Computed values

Q: What does HSE06-D3(BJ)//r2SCAN+rVV10 give for the reaction O-[C3H9Si]* + RuCpEt(CO)2 → O-Ru(C5H5)(CO)2* + [C3H9Si]Et (RuCpEt(CO)2 = dicarbonyl(cyclopentadienyl)(ethyl)ruthenium) at a full inhibitor layer of (dimethylamino)trimethylsilane (bound by SiMe3(NMe2) + H* → SiC3H9* + C2H7N; 2.8 per nm²) on amorphous SiO2 with 4.1 OH per nm² (1.45 nm² cell) (remark: not checked against measurements; from a constrained structure, not a true saddle; one patch of a glass that a learned potential made; the slab has a lower form)?
A: The transition-state energy relative to the separated reactants is 3.45 eV and the activation energy from the adsorbed state is 4.07 eV.

Task: estimate the harmonic transition-state theory on RPBE//rev-vdW-DF2 result for the elementary step Al(C<sub>2</sub>H<sub>5</sub>)<sub>2</sub>Cl* → Al(C<sub>2</sub>H<sub>5</sub>)Cl* + C<sub>2</sub>H<sub>5</sub>* on Al-terminated γ-phase TiAl(110).
Answer: log10 k<sub>f</sub>(200 °C) in s⁻¹ 11.7, log10 k<sub>f</sub>(300 °C) in s⁻¹ 11.9, log10 k<sub>f</sub>(400 °C) in s⁻¹ 12.0, log10 of the reverse rate constant in s⁻¹ at 300 °C, per site at unit coverages 9.0 and log10 of the reaction probability per gas-surface collision at 300 °C -3.0

Task: estimate the r2SCAN+rVV10//rev-vdW-DF2 result for protonation of adsorbed acac by NH<sub>3</sub>* to form Hacac* and NH<sub>2</sub>* on Co(0001) (Hacac: acetylacetone (enol), acac: acetylacetonate) (remark: not checked against measurements).
Answer: energy change of the surface reaction, each species adsorbed on its own 0.78 eV

Task: estimate the r²SCAN result for InP (F-43m) (sheared along [100] on (001), cell otherwise free to relax).
Answer: min. In-P distance at max. stress (neighbors defined at zero strain) 2.53 angstrom and largest separation of initially neighbouring indium and phosphorus atoms at the highest stress reached 2.68 angstrom

Q: What does HSE06 ΔSCF on r2SCAN+rVV10 geometries give for an O atom (in MoO2; bonded to Mo; accepting an H bond from O; one of 2 alike) of the adsorbed product of the step O-H* + O-MoO2Cl* → (O)2MoO2* + HCl (earlier: MoO2Cl2 binds at O-H and loses Cl as HCl) on a-InGaZnO<sub>4</sub> with OH coverage of 6.9 nm⁻² (coverage = 0.86/nm2) (remark: its lab check passed, but had no case like this; one small patch, and a learned potential made the glass; the surface is metastable, as it has a lower form; the product may have lower forms)?
A: The O 1s XPS binding energy referred to the vacuum level of the surface before adsorption and calibrated to a single measured peak is 535.39 eV and the O 1s relative binding energy (substrate line set to zero) is 0.85 eV.

Task: estimate the LDA on r2SCAN geometries result for slip by 1/6[11-2] on the (111) plane in BN (F-43m) (glide set, n-type, free carriers 10×10²⁰ /cm³) (remark: not checked against measurements).
Answer: unstable stacking fault energy γ<sub>usf</sub> with relaxation only normal to the slip plane 3652 mJ/m² and generalized stacking fault energy (GSFE) at the end of the slip path, relaxed only normal to the fault plane 253 mJ/m²

Q: What does RPBE give for Sn at the coincidence interface of Al(111) with Al2-terminated α-Al2O3(0001) (one solute atom per 0.83 nm², with Al<sub>2</sub>O<sub>3</sub> strained 2.8% and 2.8% to fit a 3:1 surface-cell match at 30° rotation) (remark: not checked against measurements; an idealized interface, with no sites tried inside the Al2O3; the interface's composition is only metastable)?
A: The min E<sub>seg</sub> vs. substitutional solute in bulk Al (E<sub>seg</sub> < 0: segregation favored) is -0.20 eV.

Task: estimate the r2SCAN with HSE06 band edges result for the K<sub>C</sub> defect in 4H-SiC (substitutional site 2b, coordination number 4 with Si ligands, mean bond length at the site 1.88 Å) (remark: a lower state may be missing; such peaks were too low in GaN).
Answer: luminescence band maximum for radiative capture of an electron by the defect with charge +2 1.53 eV